P21/c monoclinic Hf0.5Zr0.5O2 with 6.25% Gd and 3.12% Si cation-site substitution and 1.56% compensating O-site vacancies, no applied stress, one SQS realization with cell contents Zr15Hf14Gd2SiO63 / HSE06 (remark: not checked against measurements) / mean optical dielectric constant: 4.27
monoclinic (P21/c) Hf0.5Zr0.5O2 with La on 3.12% of the cation sites and H on 1.56% of the anion sites, stress-free, one quasi-random Zr16Hf15LaO63H cell / HSE06 (remark: not checked against measurements) / mean optical dielectric constant: 4.40
holmium-doped tetragonal HfO2 (space group P42/nmc) with Ho on 18.8% of its cation sites and compensating vacancies on 4.69% of its O sites, no applied stress, one SQS realization with cell contents Hf26Ho6O61 / HSE06 (remark: not checked against measurements; the tetragonal cell is distorted, and is tetragonal only on average; nearer to cubic than to tetragonal) / mean optical dielectric constant: 4.31
t-phase Hf0.5Zr0.5O2 (space group P42/nmc) with 12.5 cation% Al and 6.25 cation% Mo, no applied stress, one SQS realization with cell contents Hf13Zr13Al4Mo2O64 / r2SCAN (remark: not checked against measurements; the tetragonal cell is distorted, and is tetragonal only on average) / mean optical dielectric constant: 4.83
HfO2 with the monoclinic P21/c structure and dual cation substitution by Y (6.25%) and W (3.12%), no applied stress, one SQS realization with cell contents Hf29Y2WO64 / HSE06 (remark: not checked against measurements) / mean optical dielectric constant: 4.29
monoclinic-phase HfO2 (P21/c) with 6.25% of anion sites occupied by S, no applied stress or strain, modeled with a Hf32O60S4 cell / r2SCAN (remark: not checked against measurements) / mean optical dielectric constant: 4.99
o-Hf0.5Zr0.5O2 (Pca2_1) anion-doped with Se on 1.56% of the anion sublattice, no applied stress, one SQS realization with cell contents Hf16Zr16O63Se / r2SCAN+rVV10 (remark: not checked against measurements) / mean optical dielectric constant: 5.03
HfO2 with the monoclinic P21/c structure and dual cation substitution by Ba (6.25%) and Ta (12.5%), no applied stress, one SQS realization with cell contents Hf26Ta4Ba2O64 / PBEsol (remark: not checked against measurements) / mean optical dielectric constant: 5.08
monoclinic (P21/c) HfO2 with Al on 6.25% of the cation sites and W on 3.12% of the cation sites, stress-free, one quasi-random Hf29Al2WO64 cell / r2SCAN (remark: not checked against measurements) / mean optical dielectric constant: 4.55
La,F-codoped polar orthorhombic HfO2 (Pca2₁) with La on 12.5% of cation sites and F on 6.25% of anion sites, no applied stress, one SQS realization with cell contents Hf28La4O60F4 / LDA (remark: not checked against measurements) / mean optical dielectric constant: 4.98
Pca2₁ ZrO2:C (1.56% anion-site substitution, 1.56% of O sites vacant for charge compensation), no applied stress or strain, modeled with a Zr32CO62 cell / r2SCAN+rVV10 (remark: not checked against measurements) / mean optical dielectric constant: 5.20
P21/c monoclinic HfO2 with 12.5% Y and 6.25% Ge cation-site substitution and 3.12% compensating O-site vacancies, no applied stress, one SQS realization with cell contents Hf26Y4Ge2O62 / LDA (remark: not checked against measurements) / mean optical dielectric constant: 4.82
polar orthorhombic Pca2_1 phase of HfO2 with 12.5% of its cations replaced by La plane by plane in adjacent planes normal to its a axis and 3.12% of its O sites vacant for charge compensation, no applied stress or strain, modeled with a Hf28La4O62 cell / LDA (remark: not checked against measurements) / mean optical dielectric constant: 5.08
Y,Cl-codoped polar orthorhombic Hf0.5Zr0.5O2 (Pca2₁) with Y on 6.25% of cation sites and Cl on 3.12% of anion sites, no applied stress, one SQS realization with cell contents Hf15Zr15Y2O62Cl2 / HSE06 (remark: not checked against measurements) / mean optical dielectric constant: 4.54
monoclinic-phase HfO2 (P21/c) with 6.25% of anion sites occupied by Se, no applied stress or strain, modeled with a Hf32O60Se4 cell / r2SCAN (remark: not checked against measurements) / mean optical dielectric constant: 5.02
ZrO2 with the monoclinic P21/c structure and dual cation substitution by Al (3.12%) and V (3.12%), no applied stress, one SQS realization with cell contents Zr30AlVO64 / r2SCAN (remark: not checked against measurements) / mean optical dielectric constant: 4.90
polar orthorhombic (Pca21) Hf0.5Zr0.5O2 with Mg on 6.25% of the cation sites and W on 6.25% of the cation sites, stress-free, one quasi-random Hf14Zr14Mg2W2O64 cell / r2SCAN+rVV10 (remark: not checked against measurements) / mean optical dielectric constant: 4.95
tetragonal (P42/nmc) HfO2 with Sc on 6.25% of the cation sites and P on 6.25% of the cation sites, stress-free, one quasi-random Hf28Sc2P2O64 cell / LDA (remark: not checked against measurements; the tetragonal cell is distorted, and is tetragonal only on average; the cell is held, and may deform if free) / mean optical dielectric constant: 5.02
t-phase Hf0.5Zr0.5O2 (space group P42/nmc) with 3.12 cation% Si and 3.12 cation% Ce, no applied stress, one SQS realization with cell contents Hf15Zr15SiCeO64 / r2SCAN (remark: not checked against measurements; the tetragonal cell is distorted, and is tetragonal only on average) / mean optical dielectric constant: 4.90
polar orthorhombic (Pca21) ZrO2 with Ge on 6.25% of the cation sites and Ce on 6.25% of the cation sites, stress-free, one quasi-random Zr28Ge2Ce2O64 cell / HSE06 (remark: not checked against measurements; the polar phase is strongly distorted) / mean optical dielectric constant: 4.69
polar orthorhombic (Pca21) HfO2 with Sr on 6.25% of the cation sites and Nb on 12.5% of the cation sites, stress-free, one quasi-random Hf26Nb4Sr2O64 cell / LDA (remark: not checked against measurements) / mean optical dielectric constant: 5.36
monoclinic P21/c Hf0.5Zr0.5O2 with 18.8% cation-site Tb doping and 4.69% of O sites vacant for charge compensation, no applied stress, one SQS realization with cell contents Hf13Zr13Tb6O61 / LDA (remark: not checked against measurements) / mean optical dielectric constant: 4.93
monoclinic P21/c ZrO2 with 6.25% cation-site Eu doping and 1.56% of O sites vacant for charge compensation, no applied stress, one SQS realization with cell contents Zr30Eu2O63 / LDA (remark: not checked against measurements) / mean optical dielectric constant: 5.20
t-phase Hf0.5Zr0.5O2 (space group P42/nmc) with 6.25 cation% Sr and 6.25 cation% W, no applied stress, one SQS realization with cell contents Hf14Zr14Sr2W2O64 / LDA (remark: not checked against measurements; the tetragonal cell is distorted, and is tetragonal only on average) / mean optical dielectric constant: 5.40
Al,Cl-codoped polar orthorhombic Hf0.5Zr0.5O2 (Pca2₁) with Al on 6.25% of cation sites and Cl on 3.12% of anion sites, no applied stress, one SQS realization with cell contents Hf15Zr15Al2O62Cl2 / r2SCAN+rVV10 (remark: not checked against measurements) / mean optical dielectric constant: 4.81
tetragonal (P42/nmc) HfO2 with Ba on 3.12% of the cation sites and Ta on 6.25% of the cation sites, stress-free, one quasi-random Hf29Ta2BaO64 cell / r2SCAN (remark: not checked against measurements; the tetragonal cell is distorted, and is tetragonal only on average) / mean optical dielectric constant: 4.79
monoclinic (P21/c) Hf0.5Zr0.5O2 where Ta occupies 12.5% of the cation sites and N occupies 6.25% of the anion sites, no applied stress, one SQS realization with cell contents Hf14Zr14Ta4O60N4 / PBEsol (remark: not checked against measurements) / mean optical dielectric constant: 5.50
t-HfO2 (P42/nmc) doped with N and H at 3.12% and 3.12% of the anion positions, respectively, no applied stress or strain, modeled with a Hf32O60N2H2 cell / HSE06 (remark: not checked against measurements; the tetragonal cell is distorted, and is tetragonal only on average) / mean optical dielectric constant: 4.54
t-Hf0.5Zr0.5O2 (P42/nmc) doped with N and F at 3.12% and 3.12% of the anion positions, respectively, no applied stress, one SQS realization with cell contents Hf16Zr16O60N2F2 / PBEsol (remark: not checked against measurements; the tetragonal cell is distorted, and is tetragonal only on average) / mean optical dielectric constant: 5.36
o-Hf0.5Zr0.5O2 (Pca2_1) anion-doped with Se on 6.25% of the anion sublattice, no applied stress, one SQS realization with cell contents Hf16Zr16O60Se4 / PBEsol (remark: not checked against measurements) / mean optical dielectric constant: 6.08
P42/nmc ZrO2 containing 3.12 cation% Mg, compensating O vacancies on 1.56% and further uncompensated O vacancies on 1.56% of the O sites, no applied stress, one SQS realization with cell contents Zr31MgO62 / r2SCAN+rVV10 (remark: not checked against measurements) / mean optical dielectric constant: 5.26
O-deficient, C-doped monoclinic Hf0.5Zr0.5O2 (P21/c), 3.12% of anion sites holding C and 3.12% of O sites empty for charge neutrality, no applied stress, one SQS realization with cell contents Hf16Zr16C2O60 / PBEsol (remark: not checked against measurements) / mean optical dielectric constant: 5.39